DFT results

[r2SCAN+rVV10] hydroxylated α-Al2O3 (0001) facet with bridge-bonded OH at a surface concentration of 15.3/nm², C atom (in C4H10AlO; bonded to H, O and 2 C) of the adsorbed product of the step O-H* + AlMe2(OiPr) → O-AlMe(OiPr)* + CH4, adsorbed at an areal density of 0.73/nm² (remark: the product may have lower forms): shortest bond length C-C = 1.52 Å, longest bond length C-C = 1.53 Å